Calculated properties

r²SCAN+U predicts that RbV3F9 [P6/mmm] has a mean Bader charge (Rb) of 0.94 e, a mean Bader charge (V) of 2.00 e and a mean Bader charge (F) of -0.77 e.